Crystal  Space group  Functional  Volume [Å³/atom]
Al6PAs5  P3m1, No. 156  PBE  23.1